[SevenNet-l3i5 (machine-learned potential)] bronze-phase TiO2: bulk elastic modulus = 174 GPa; vs expt.: TiO2 (phase not stated): bulk modulus 203 GPa (isothermal, Birch-Murnaghan fit with K' fixed at 4.0, static compression X-ray diffraction)
[PBE+D3(BJ)] Al2AsSb [P3m1]: bulk elastic modulus = 60 GPa
[PBE] RbPb2PBr2 [P-6m2]: bulk elastic modulus = 27 GPa
[SevenNet-0+D3(BJ) (machine-learned potential)] NaBiSn2O6 [P4/mmm]: bulk elastic modulus = 156 GPa